| Compound | Symmetry | Case | Method | Average volume per atom [Å³ per atom] |
|---|---|---|---|---|
| CuCo3Al2 | P4/mmm | - | MACE-MPA-0 (machine-learned potential) | 11.6 |
| C2N4O4Te3 | C2/c | +1% uniaxial strain along [100] | rVV10 | 17.4 |